First-principles data

r2SCAN+rVV10 shifted to the HSE06 gap predicts that Ba5InSe6 in C2/m has a n(0) of 2.76, an electronic dielectric constant of 7.63, a n(589 nm) of 2.56, a Δn (long-wavelength limit) of 0.461, a birefringence at a wavelength of 589 nm of 0.180 and a photon energy at which the direct absorption coefficient reaches 1 μm⁻¹ of 0.64 eV.
r2SCAN+U shifted to the HSE06 gap predicts that Al3Ca8Fe5O20 in P1, no. 1 has a n(0) of 1.92, an electronic dielectric constant of 3.70, a n(589 nm) of 1.97, a Δn (long-wavelength limit) of 0.095, a birefringence at a wavelength of 589 nm of 0.110 and an Abbe number Vd of 25.
r2SCAN+rVV10 shifted to the HSE06 gap predicts that InMnSe3Y in P2_1/m, no. 11 has a n(0) of 2.70, an electronic dielectric constant of 7.28, a n(589 nm) of 3.05, a Δn (long-wavelength limit) of 0.066, a birefringence at a wavelength of 589 nm of 0.085 and a photon energy at which the direct absorption coefficient reaches 1 μm⁻¹ of 2.27 eV.
r2SCAN shifted to the HSE06 gap predicts that HfW2O8 in P213 has a n(0) of 1.85, an electronic dielectric constant of 3.44, a n(589 nm) of 1.89, an Abbe number Vd of 32, a photon energy at which the direct absorption coefficient reaches 1 μm⁻¹ of 5.53 eV and a calculated absorption edge offset above Eg of 0.07 eV.
r2SCAN shifted to the HSE06 gap predicts that GeO8Y4 in Pnma, no. 62 has a n(0) of 1.89, an electronic dielectric constant of 3.59, a n(589 nm) of 1.92, a Δn (long-wavelength limit) of 0.048, a birefringence at a wavelength of 589 nm of 0.051 and an Abbe number Vd of 47. Measurements on GeO8Y4 (phase not stated) find a refractive index of 1.887.
r2SCAN shifted to the HSE06 gap gives Cl3Li7O2 in I4/mmm, no. 139 a n(0) of 1.70, an electronic dielectric constant of 2.88, a n(589 nm) of 1.72, a Δn (long-wavelength limit) of 0.000, a birefringence at a wavelength of 589 nm of 0.001 and an Abbe number Vd of 49.
r2SCAN+rVV10 shifted to the HSE06 gap gives P2RbS7V in C2, no. 5 a n(0) of 2.21, an electronic dielectric constant of 4.90, a n(589 nm) of 2.32, a Δn (long-wavelength limit) of 0.164, a birefringence at a wavelength of 589 nm of 0.219 and a photon energy at which the direct absorption coefficient reaches 1 μm⁻¹ of 2.48 eV.
r2SCAN shifted to the HSE06 gap predicts that CeNaS2 in R-3m, no. 166 has a n(0) of 2.07, an electronic dielectric constant of 4.30, a n(589 nm) of 2.15, a Δn (long-wavelength limit) of 0.121, a birefringence at a wavelength of 589 nm of 0.147 and an Abbe number Vd of 17.
r2SCAN+rVV10 shifted to the HSE06 gap predicts that Hg2SO4 in P2/c has a n(0) of 1.97, an electronic dielectric constant of 3.87, a n(589 nm) of 2.03, a Δn (long-wavelength limit) of 0.308, a birefringence at a wavelength of 589 nm of 0.363 and an Abbe number Vd of 22. When it is measured, the refractive index is 2.21 (at 589 nm, greatest principal value).
r2SCAN+rVV10 shifted to the HSE06 gap gives AgBaLaTe3 in P2_1/m, no. 11 a n(0) of 2.70, an electronic dielectric constant of 7.30, a n(589 nm) of 3.08, a Δn (long-wavelength limit) of 0.059, a birefringence at a wavelength of 589 nm of 0.097 and a photon energy at which the direct absorption coefficient reaches 1 μm⁻¹ of 2.16 eV.
r2SCAN shifted to the HSE06 gap predicts that K2O12PtPu3 in P1, no. 1 has a n(0) of 2.24, an electronic dielectric constant of 5.02, a n(589 nm) of 2.52, a Δn (long-wavelength limit) of 0.294, a birefringence at a wavelength of 589 nm of 0.500 and a photon energy at which the direct absorption coefficient reaches 1 μm⁻¹ of 2.26 eV.
r2SCAN+rVV10 shifted to the HSE06 gap gives Cl5CuRbTl in C2/c, no. 15 a n(0) of 2.63, an electronic dielectric constant of 6.94, a n(589 nm) of 1.71, a Δn (long-wavelength limit) of 0.421, a birefringence at a wavelength of 589 nm of 0.668 and a photon energy at which the direct absorption coefficient reaches 1 μm⁻¹ of 0.88 eV.
r2SCAN shifted to the HSE06 gap predicts that F6KPuRb in P-31c, no. 163 has a n(0) of 1.41, an electronic dielectric constant of 1.97, a n(589 nm) of 1.41, a Δn (long-wavelength limit) of 0.034, a birefringence at a wavelength of 589 nm of 0.036 and an Abbe number Vd of 79.
r2SCAN+rVV10 shifted to the HSE06 gap gives K4La3NpS8 in R-3m, no. 166 a n(0) of 2.16, an electronic dielectric constant of 4.69, a n(589 nm) of 2.38, a Δn (long-wavelength limit) of 0.179, a birefringence at a wavelength of 589 nm of 0.377 and a photon energy at which the direct absorption coefficient reaches 1 μm⁻¹ of 2.12 eV.
r2SCAN+rVV10 shifted to the HSE06 gap predicts that S6Sb3Y in P2_1/m, no. 11 has a n(0) of 3.01, an electronic dielectric constant of 9.07, a n(589 nm) of 3.46, a Δn (long-wavelength limit) of 0.266, a birefringence at a wavelength of 589 nm of 0.408 and a photon energy at which the direct absorption coefficient reaches 1 μm⁻¹ of 2.00 eV.
r2SCAN+U shifted to the HSE06 gap predicts that Mg14MnNiO16 in P4/mmm, no. 123 has a n(0) of 1.73, an electronic dielectric constant of 2.99, a n(589 nm) of 1.75, a Δn (long-wavelength limit) of 0.013, a birefringence at a wavelength of 589 nm of 0.015 and an Abbe number Vd of 56.